Task: estimate the r2SCAN+D3(BJ)-ATM result for a substitutional Nb impurity at the Ta site in WTaS₄ (Pmmn) (1 out of 4).
Answer: density of electronic states g(E) within roughly 0.4 eV on either side of the Fermi level 0.406 states/eV per atom

Task: estimate the GGA-PBEsol result for the (11-20) surface of RaPbTeO6 (P312) (8.3 Å film).
Answer: E_vac − E_CBM 5.46 eV